Formula & Space group & System & Functional & Remark & Result & experimental value \\
\hline
SnPd5Se & #123 & - & WC & - & density of states within about 0.4 eV of the Fermi energy 0.569 states/eV per atom & - \\
BiIrSc2O8 & #65 & - & PBEsol & not the ground state; doubtful: the moment doesn't fit the electron count, so bands are partly filled on this k-mesh & density of states within about 0.4 eV of the Fermi energy 0.264 states/eV per atom; spin polarization near E_F -15.71 %; largest local magnetic moment (spin contribution) 0.748 μB & - \\
delafossite InAgO2 & #166 & Bi substitutional on Ag (Bi_Ag), 1 out of 7 & LDA & doubtful: the moment doesn't fit the electron count, so bands are partly filled on this k-mesh & M_tot per cell 1.451 μB; largest local magnetic moment (spin contribution) 0.803 μB & - \\
Ti5GeSb2 & #15 & In substitutional on Ge (In_Ge), 1 out of 4 & PBEsol & - & density of states within about 0.4 eV of the Fermi energy 0.903 states/eV per atom & - \\
SnGe7Se7Te & #6 & - & rVV10 & - & lattice parameter a 9.008 Å; lattice parameter b 4.037 Å; unit-cell parameter c 11.56 Å & - \\
MgY2Te4 & C2/m & (010) surface, 4.3 Å film & r2SCAN & - & CBM depth below vacuum 3.66 eV & - \\
NiGaAlO4 & Imma & - & r2SCAN & not the ground state & calculated maximum gap around the Fermi energy 2.203 eV; calculated highest occupied to lowest unoccupied eigenvalue gap 2.203 eV & - \\
Nb3Ti4 & #11 & neutral Nb-site vacancy (V_Nb) (site 2 of 3), Nb-rich limit, 28-atom supercell & HSE06 & doubtful: it includes the strain energy of another functional's geometry & defect formation enthalpy ΔH_f 1.94 eV & - \\
ordered Sn0.2Si0.8C & #156 & Ga substitutional on Si (Ga_Si) (site 1 of 4), 1 out of 16 & r2SCAN & - & lattice parameter a 3.178 Å; unit-cell parameter c 13.15 Å; doped-site bond distance d_avg, averaged over the 4 nearest neighbours 2.026 Å; relative change in mean atomic volume 0.719 % & - \\
In2Ga3AlN6 & R3 & O substituting for N (site 4 of 4), 1 in 12 & MACE-MPA-0 (machine-learned potential) & - & substitutional energy -2.08 eV & - \\
L10 CuAu & - & Hg substitutional on Au (Hg_Au), 1 out of 16 & PBEsol & - & density of states within about 0.4 eV of the Fermi energy 0.288 states/eV per atom & - \\
Au2AgZn & - & (110) film, about 10 Å thick, with Cd for the outermost Ag & HSE06 & doubtful & density of states within about 0.2 eV of the Fermi energy 0.271 states/eV per atom & - \\
Sn2ZrHf5Ge & #38 & - & vdW-DF2 & - & density of states within about 0.4 eV of the Fermi energy 0.565 states/eV per atom & - \\
NiHf5Sb3 & #193 & neutral N interstitial (N_i), 36-atom supercell, referenced to the pure elements & r2SCAN & - & defect formation enthalpy ΔH_f -1.52 eV & - \\
Nb3MoS7Se & R3m & neutral S vacancy (site 7 of 7), 36-atom cell, from the pure elements & r²SCAN+SOC & doubtful: it includes the strain energy of another functional's geometry & defect formation enthalpy ΔH_f 2.32 eV & - \\
GeSiCSn & #24 & - & r2SCAN & - & calculated maximum gap around the Fermi energy 0.614 eV; calculated highest occupied to lowest unoccupied eigenvalue gap 0.614 eV & - \\
anti-CdI2-type Ta2C & - & Cu substitutional on Ta (Cu_Ta), 1 out of 18 & HSE06 & - & substitutional energy 3.65 eV & - \\
TaLa2LiO6 (11-20) & #148 & t_film = 11.3 Å & mBEEF & doubtful: it includes the strain energy of another functional's geometry & E_surf 0.69 J/m^2 & - \\
chalcopyrite CdSiAs2 & - & Ru substitutional on Si (Ru_Si), 1 out of 8 & r2SCAN & - & calculated maximum gap around the Fermi energy 0.458 eV; calculated highest occupied to lowest unoccupied eigenvalue gap 0.458 eV & undoped CdSiAs2 (chalcopyrite, I-42d): band gap 1.6 eV (298 K) \\
BaHOI & Pnma & Rb substituting for Ba, 1 in 8 & vdW-DF-C09 & doubtful: it includes the strain energy of another functional's geometry & substitutional energy 4.30 eV & - \\
Rh3ScC & #221 & neutral Rh-on-Sc antisite (Rh_Sc), cell size N_atoms = 35 & r2SCAN & doubtful: the moment doesn't fit the electron count, so bands are partly filled on this k-mesh & M_tot per cell 2.532 μB; largest local magnetic moment (spin contribution) 1.513 μB & - \\
AlGa2InO6 & #148 & - & r2SCAN & - & calculated energy gap 3.35 eV & - \\
Zn2RhIr2Y3Mg (010) & #38 & t_film = 18.5 Å & optB88-vdW & - & work function 3.26 eV & - \\
VHf3 & #225 & - & r2SCAN & doubtful: the cell and its end members may not have kept one structure & mixing energy relative to V and Hf in the Im-3m structure 129.4 meV per atom & - \\
In8P5As2Sb & #38 & - & HSE06 & - & calculated maximum gap around the Fermi energy 0.722 eV; calculated highest occupied to lowest unoccupied eigenvalue gap 0.722 eV & - \\
CuZnBi & F-43m & (110) surface, 8.7 Å film & r²SCAN+SOC & - & density of states within about 0.2 eV of the Fermi energy 0.168 states/eV per atom & - \\
SnCuPt4 & #12 & - & MACE-MPA-0 (machine-learned potential) & - & Voigt–Reuss–Hill shear modulus 41.42 GPa; modulus of elasticity (Hill average) 115.9 GPa; Poisson's ratio (Hill) 0.399; longitudinal sound velocity v_l (polycrystalline) 3.841 km/s; polycrystalline shear wave velocity 1.573 km/s; Debye temperature Θ_D from the average sound velocity 210.8 K & - \\
V2Ti2HfN5 & #139 & Zr substitutional on Hf (Zr_Hf), 1 out of 5 & optPBE-vdW & doubtful: the cells may differ in a second way, such as a distortion that only some of them made, so their differences needn't come from the stated change & density of states within about 0.4 eV of the Fermi energy 0.513 states/eV per atom & - \\
MgScInS4 & Imma & Cr substituting for Sc, 1 in 4 & OFR2 & - & calculated maximum gap around the Fermi energy 0.783 eV; calculated highest occupied to lowest unoccupied eigenvalue gap 0.783 eV & - \\
TeO2 & #19 & Mn substitutional on Te (Mn_Te), 1 out of 8 & PBEsol & - & substitutional energy -0.40 eV & - \\
HfNbAg & P4/nmm & (100) surface, 5.1 Å film & r2SCAN & - & work function 3.65 eV & - \\
Pd2InGa & P4/mmm & - & PET-MAD-S 1.6 (machine-learned potential) & without LO-TO splitting & highest optical phonon frequency at Γ 183 cm-1 & - \\